[DFT (PBEsol)] O3SrZr in Pnma, under uniaxial strain of -0.75% in the [010] direction: longest center-to-vertex distance in the Zr coordination polyhedron = 2.100 Å, average Poisson strain = 0.184 %
[DFT (PBE)] HfZrCoP in P21/m, -1.5% uniaxial strain along [100]: longest center-to-vertex distance in the Zr coordination polyhedron = 2.830 Å, average Poisson strain = 0.446 %